DFT results

AuAlO2 (R-3m)
functional: MACE-MPA-0 (machine-learned potential)
lowest optical-branch frequency at the BZ center (negative for an imaginary mode): 120.1 cm-1

BiSbI6, ultrathin sheet
functional: DFT-r2SCAN
lowest optical-branch frequency at the BZ center (negative for an imaginary mode): 30.25 cm-1

Mg2PdZn (P4/mmm), -3% strain applied along the [110] axis
functional: DFT-PBE
lowest optical-branch frequency at the BZ center (negative for an imaginary mode): 119.0 cm-1

ZnAl2Se4 (I-4), -1% strain applied along the [001] axis
functional: PET-OMat-S (machine-learned potential)
lowest optical-branch frequency at the BZ center (negative for an imaginary mode): 79.72 cm-1

TaRuN2 (P-6m2)
functional: DFT-PBE
lowest optical-branch frequency at the BZ center (negative for an imaginary mode): -165.4 cm-1

PbSnSSe (P4/mmm), -1% strain applied along the [110] axis
functional: DFT-PBE
lowest optical-branch frequency at the BZ center (negative for an imaginary mode): -103.2 cm-1

LaAlTe3 (P3m1)
functional: MACE-MPA-0+D3(BJ) (machine-learned potential)
lowest optical-branch frequency at the BZ center (negative for an imaginary mode): 31.31 cm-1

TaSTe (P-6m2)
functional: rVV10
lowest optical-branch frequency at the BZ center (negative for an imaginary mode): 18.60 cm-1